DFT results

We ran rev-vdW-DF2//r²SCAN+rVV10 on the reaction [C2H3O2]* + Ru(C6H6)(chd) → [C2H3O2]Ru(C6H6)* + chd (Ru(C6H6)(chd) = (benzene)(1,3-cyclohexadiene)ruthenium) at a full inhibitor layer of acetic acid (bound by AcOH + OH* → C2H3O2* + H2O; 3.4 per nm²), less one molecule per cell, on amorphous SiO2 with 4.1 OH per nm² (1.45 nm² cell) (remark: not checked against measurements; from a constrained structure, not a true saddle; one patch of a glass that a learned potential made; the constraint may raise the top; the slab has a lower form; the true top may be higher) and found that its E_TS relative to the separated reactants is 2.39 eV and its transition-state energy relative to the adsorbed state is 3.07 eV. When the reaction [C4H12NSi]* + Ru(tmm)(CO)3 → [C4H12NSi]Ru(tmm)(CO)2* + CO (Ru(tmm)(CO)3 = tricarbonyl(trimethylenemethane)ruthenium) at a full inhibitor layer of bis(dimethylamino)dimethylsilane (bound by SiMe2(NMe2)2 + H* → SiC4H12N* + C2H7N; 2.0 per nm²) on OH- and NH-terminated β-Si3N4(0001) (6.0 OH/nm², 6.0 NH/nm²) (1.50 nm² cell) is calculated with HSE06-D3(BJ)//r²SCAN+rVV10 (remark: not checked against measurements; an unconfirmed saddle; the slab has a lower form), the E_TS relative to the separated reactants is 1.54 eV and the transition-state energy relative to the adsorbed state is 2.00 eV. When the reaction HfCp(NMe2)3 → C11H22HfN3* + H* (by C-H scission; HfCp(NMe2)3 = (cyclopentadienyl)tris(dimethylamido)hafnium) at a full inhibitor layer of 1-hexyne (bound by BuCCH → C6H9* + ½ H2; 6.3 per nm²) on Ru(0001) (clean surface) (1.57 nm² cell) is calculated with optB88-vdW//r²SCAN+rVV10 (remark: not checked against measurements; from a constrained structure, not a true saddle), the E_TS relative to the separated reactants is 7.92 eV, the transition-state energy relative to the adsorbed state is 8.73 eV and the ΔE_TS = E_TS(with inhibitor) − E_TS(without inhibitor), best site on each surface is 10.09 eV.